First-principles data

Cu2InGaO4 [P-3m1], neutral Cu vacancy, 32-atom cell, from the pure elements; PW91 (remark: doubtful: it includes the strain energy of another functional's geometry); E_f: 1.10 eV
marcasite-type ruthenium diantimonide, neutral antimony vacancy (V_Sb), -2.4% biaxial (001) strain, 24-atom supercell, Sb-rich conditions; rSCAN (remark: doubtful: it includes the strain energy of another functional's geometry); E_f: 3.14 eV
TiMoN2 [P-6m2], neutral molybdenum vacancy (V_Mo), supercell size: 36 atoms, reference: pure elements; GGA-PBE; E_f: 2.74 eV
NbMoAlC [P-6m2], neutral C interstitial, 32-atom cell, from the pure elements; GGA-PBE; E_f: 0.80 eV